compound; symmetry; system; theory; remark; result
Th2P2SeS; P4mm, no. 99; 1:1 superlattice; vdW-DF-cx; doubtful: the cells may differ in a second way, such as a distortion that only some of them made, so their differences needn't come from the stated change; average DOS within approximately ±0.4 eV of the Fermi level 0.318 states/eV per atom
PdPtGeSi; Pm, no. 6; 2:2 superlattice; r²SCAN; -; average DOS within approximately ±0.4 eV of the Fermi level 0.245 states/eV per atom
MoWN2; P3m1; 2 + 2 superlattice; GGA-PBEsol; -; average DOS within approximately ±0.4 eV of the Fermi level 0.386 states/eV per atom
La-Th-Zn compound LaThZn4; Pmma, no. 51; 2:2 superlattice; r2SCAN+SOC; -; average DOS within approximately ±0.4 eV of the Fermi level 0.846 states/eV per atom
nickel tin bismuth antimonide (Ni3Sn2BiSb); Cm, no. 8; 1:1 superlattice; r²SCAN; -; average DOS within approximately ±0.4 eV of the Fermi level 0.433 states/eV per atom
Au3CuSn2Sb2; P2/m; 1 + 1 superlattice; r²SCAN; -; average DOS within approximately ±0.4 eV of the Fermi level 0.379 states/eV per atom
Fe2PdPtNi4; Pmm2; 1 + 1 superlattice; AM05; -; "average DOS within approximately ±0.4 eV of the Fermi level 0.931 states/eV per atom; DOS spin polarization near E_F -56.86 %; max. atomic spin moment m_s 2.958 μB"
cubic LaTiO3; Pm-3m, no. 221; -; GGA-PBEsol; -; average DOS within approximately ±0.4 eV of the Fermi level 0.395 states/eV per atom
lanthanum manganese cobalt germanide (La2MnCoGe2); P-4m2, no. 115; -; GGA-PBEsol; doubtful: the average over energy may be far from the value at the Fermi level itself, and can even change the other way; "average DOS within approximately ±0.4 eV of the Fermi level 0.896 states/eV per atom; DOS spin polarization near E_F -24.86 %"
Zr4CN3; C2/m; -; MS2; -; average DOS within approximately ±0.4 eV of the Fermi level 0.287 states/eV per atom
HfTiSiGe; Pmmm, no. 47; 1:1 superlattice; r2SCAN+rVV10; -; average DOS within approximately ±0.4 eV of the Fermi level 0.482 states/eV per atom
Mg2CdAsP; Pmm2; 1 + 1 superlattice; PW91; -; average DOS within approximately ±0.4 eV of the Fermi level 0.140 states/eV per atom
lithium cadmium boride (LiCdB2); P-6m2, no. 187; 1:1 superlattice; GGA-PBE; -; average DOS within approximately ±0.4 eV of the Fermi level 0.240 states/eV per atom
ordered RhSi0.5Ge0.5; P21/c, no. 14; 2:2 superlattice; GGA-PBEsol; -; average DOS within approximately ±0.4 eV of the Fermi level 0.407 states/eV per atom
NbWSe2S2; P-6m2, no. 187; 2:2 superlattice; r2SCAN+rVV10; doubtful; average DOS within approximately ±0.4 eV of the Fermi level 0.400 states/eV per atom
NiPtFe2; P4/mmm; 4 + 4 superlattice; GGA-PBE; -; "average DOS within approximately ±0.4 eV of the Fermi level 0.844 states/eV per atom; DOS spin polarization near E_F -51.29 %; max. atomic spin moment m_s 2.857 μB"
TiMoSe2S2; P-6m2, no. 187; 2:2 superlattice; LDA; -; average DOS within approximately ±0.4 eV of the Fermi level 0.298 states/eV per atom
HfTiGe2Si2; F222, no. 22; 1:1 superlattice; LDA; -; average DOS within approximately ±0.4 eV of the Fermi level 0.360 states/eV per atom
TaSF2; P4/mmm, no. 123; -; GGA-PBEsol; doubtful; average DOS within approximately ±0.4 eV of the Fermi level 0.438 states/eV per atom
Nb2CN; R-3m, no. 166; -; WC; -; average DOS within approximately ±0.4 eV of the Fermi level 0.455 states/eV per atom